Calculated properties

Within hybrid DFT (HSE06), Sb_{Ni} in rutile-type nickel difluoride (1 in 8) (remark: doubtful: the k-mesh, or the interpolation on it, may be too coarse) is found to have a theoretical E_LUMO − E_HOMO of 0.135 eV.

Mn_{Sn} in L12 Pd₃Sn (1 in 8) was studied in SOGGA, where its theoretical E_LUMO − E_HOMO equals 0.000 eV.

Mn_{Ir} in NaMgIrH₆ (F4̄3m) (1 in 4) was studied in hybrid DFT (HSE06), where its theoretical E_LUMO − E_HOMO equals 2.886 eV, its total spin moment per cell equals 2 Bohr magnetons and its maximum spin magnetic moment on a single atom equals 2.082 Bohr magnetons.

F_{N} in B1 indium(III) nitride (6.25% F) was studied in hybrid DFT (HSE06), where its theoretical E_LUMO − E_HOMO equals 0.000 eV.

W_{Mo} in filled beta-Mn-type Mo₃Pt₂N (1 in 12) was studied in WC, where its theoretical E_LUMO − E_HOMO equals 0.000 eV.

Within r2SCAN0, Ti substituting for Hg in stannite Cu2HgSiTe4 (I-42m) (1 in 4) is found to have a theoretical E_LUMO − E_HOMO of 1.698 eV, a total spin moment per cell of 2 Bohr magnetons and a maximum spin magnetic moment on a single atom of 1.740 Bohr magnetons.

Sc_{Zr} in ZrRuI₆ (P31m) (1 in 6) was studied in DD-r2SCANH, where its theoretical E_LUMO − E_HOMO equals 1.376 eV, its total spin moment per cell equals 1 Bohr magnetons and its maximum spin magnetic moment on a single atom equals 0.930 Bohr magnetons.

Within GAM, antifluorite dimagnesium germanide is found to have a theoretical E_LUMO − E_HOMO of 0.154 eV.

Cu_{Zn} (site 3 of 3) in Zn₃Mo₂O₉ (P2₁/m) (1 in 6) was studied in hybrid DFT (HSE06), where its theoretical E_LUMO − E_HOMO equals 3.439 eV, its total spin moment per cell equals 1 Bohr magnetons and its maximum spin magnetic moment on a single atom equals 0.771 Bohr magnetons.

Neutral Va_{In} (next to 4 Se) in CuIn₅S₄Se₄ (P4̄2m) (28-atom cell) was studied in hybrid DFT (HSE06), where its theoretical E_LUMO − E_HOMO equals 0.589 eV, its total spin moment per cell equals 3 Bohr magnetons and its maximum spin magnetic moment on a single atom equals 0.547 Bohr magnetons.

As_{Ti} in alpha2-trititanium aluminide (1 in 18) was studied in BEEF-vdW, where its theoretical E_LUMO − E_HOMO equals 0.000 eV.

Sb substituting for Te in WMo2S5Te (P3m1) (1 in 7) was studied in r2SCAN+rVV10 (remark: doubtful: the moment doesn't fit the electron count, so bands are partly filled on this k-mesh), where its theoretical E_LUMO − E_HOMO equals 0.000 eV.

Sn_{Ga} (site 8 of 8) in ordered GaAs₀.₇₅Sb₀.₂₅ (P1) (1 in 16) was studied in rMS-RPBEl, where its theoretical E_LUMO − E_HOMO equals 0.000 eV.

Within DSH, Hf_{Bi} in bismuth orthoborate (P2₁/c) (1 in 8) is found to have a theoretical E_LUMO − E_HOMO of 2.632 eV, a total spin moment per cell of 1 Bohr magnetons and a maximum spin magnetic moment on a single atom of 0.206 Bohr magnetons.

Within hybrid DFT (HSE06), In substituting for Sn in SnGe6Se3Te4 (Cm) (1 in 4) is found to have a theoretical E_LUMO − E_HOMO of 0.000 eV.

Neutral Va_{N} (next to 2 In, 2 Sc and 2 Y) in ordered YSc₂.₅In₀.₅N₄ (P4/mmm) (32-atom cell) was studied in DFT-LDA, where its theoretical E_LUMO − E_HOMO equals 0.000 eV.

Sb_{Hf} in MgV₂HfO₆ (R3) (1 in 4) was studied in PBE0-1/3, where its theoretical E_LUMO − E_HOMO equals 2.714 eV, its total spin moment per cell equals 17 Bohr magnetons and its maximum spin magnetic moment on a single atom equals 2.277 Bohr magnetons.

A neutral Ga vacancy (site 1 of 3) in Ga7N3As4 (R3) (42-atom cell) was studied in DFT (r2SCAN), where its theoretical E_LUMO − E_HOMO equals 0.000 eV.

A neutral P vacancy (next to 2 Al and 2 In) in In3Al3P2Sb4 (P1) (24-atom cell) was studied in DFT-LDA, where its theoretical E_LUMO − E_HOMO equals 0.000 eV.

Within HSE12, Sb_{Se} (site 7 of 7) in ordered Cd₀.₅Zn₀.₅Se₀.₈₇₅Te₀.₁₂₅ (P3m1) (14.3% Sb) is found to have a theoretical E_LUMO − E_HOMO of 0.000 eV.

Ir_{Si} (site 2 of 2) in iron disilicide (Cmce) (1 in 16) was studied in r2SCAN+rVV10 (remark: doubtful), where its theoretical E_LUMO − E_HOMO equals 0.123 eV.

N substituting for S (site 6 of 10) in ZrTi2Sn2S10 (P3m1) (1 in 30) was studied in rVV10, where its theoretical E_LUMO − E_HOMO equals 0.100 eV.

Within HSE12s, neutral La_{Y} in La₅Y₃Sb₈ (R3̄m) (32-atom cell) is found to have a theoretical E_LUMO − E_HOMO of 0.000 eV.

InCuFe₂Se₄ (I4̄2m) was studied in DFT (r2SCAN) (remark: doubtful), where its theoretical E_LUMO − E_HOMO equals 0.192 eV.